Simulation summary

orthorhombic PbSnO2 (No. 36) (pressure: 4.5 GPa) was studied in r2SCAN+rVV10, where its electron effective mass equals 0.26 electron masses.

Within DFT (PBE), orthorhombic SnSi3O8 (No. 42) (pressure: 3 GPa) is found to have an electron effective mass of 0.91 electron masses.

Within WC, monoclinic ScAlO3 (No. 9) is found to have an electron effective mass of 0.62 electron masses.

Within DFT (PBEsol), orthorhombic InAl2Sb2As (No. 44) is found to have an electron effective mass of 0.06 electron masses.

WSSe (Cm) (-0.8% biaxial strain in the (100) plane) was studied in PBE+D3(BJ) (remark: doubtful), where its electron effective mass equals 0.45 electron masses.

Within DFT (PBEsol), trigonal Cd2Mg2S3Te (No. 156) is found to have an electron effective mass of 0.15 electron masses.

monoclinic Si8CGe7 (No. 5) (under biaxial strain of +1.5% in the (001) plane) was studied in GLLB-SC, where its electron effective mass equals 0.29 electron masses.

orthorhombic Pb2ZnO3 (No. 71) was studied in DFT (PBEsol), where its electron effective mass equals 0.19 electron masses.

Zr3Si3N8 (C2) was studied in DFT (PBEsol), where its electron effective mass equals 0.65 electron masses.

Within DFT-LDA, tetragonal MgGeO2 (No. 129) is found to have an electron effective mass of 0.48 electron masses.

Within r2SCAN meta-GGA, cubic HfO2 (No. 225) is found to have an electron effective mass of 0.85 electron masses.

monoclinic GaAl3O6 (No. 8) (+2% uniaxial deformation along [100], cell otherwise fixed) was studied in WC, where its electron effective mass equals 0.33 electron masses.